When the In_Ge defect in CdGePAs (C2, monoclinic) (1 out of 10) is calculated with PET-OMAD-S (machine-learned potential), the ΔE_sub is 0.14 eV.
We ran HSE06 on the F_O defect (site 6 of 7) in K3Na3Nb8P5O35 (R32, rhombohedral) (1 out of 35) (remark: doubtful: it includes the strain energy of another functional's geometry) and found that its ΔE_sub is 0.78 eV.
We ran PET-OMat-S (machine-learned potential) on the Hg_Al defect (site 1 of 2) in Al4Zr2C5 (C2/m, monoclinic) (1 out of 12) and found that its ΔE_sub is 5.27 eV.
We ran r2SCAN+D3(BJ) on the As_Se defect in BeAg2GeSe4 (I-4, tetragonal) (1 out of 16) and found that its ΔE_sub is 1.44 eV.